Computed values

## Nb$_3$In$_{0.25}$Bi$_{0.75}$ in Pm-3n, configurationally random alloy
r²SCAN results
formation energy per atom: -0.04 eV per atom